ωB97X-D3(BJ) gives the transition state for the gas-phase ligand-exchange reaction MoH(O)2Br + SiH4 → MoH2(O)2 + SiH3Br (via the spin-singlet route) a forming Si–Br bond length of 2.51 Å and a Mayer bond order of the incipient Si···Br bond of 0.61.